Simulation summary

Task: estimate the r2SCAN+rVV10 result for CsPdSi (P4/nmm, No. 129).
Answer: V/N 27.8 Å³ per atom

Q: What does r2SCAN+rVV10 give for RbCoS₂ (R3̄m, No. 166)?
A: The V/N is 19.1 Å³ per atom.